ωB97M-V//r2SCAN+rVV10 run on methylated a-SiO₂ (SiOCH model) with 2.8 Si-CH₃ and 1.4 OH per nm², dimethylbis(methylcyclopentadienyl)hafnium adsorbed, 1.45 nm² cell (remark: not checked against measurements; one patch of a glass that a learned potential made; the slab may have a lower form) finished: molecular ΔE_ads (negative for binding) = -0.89 eV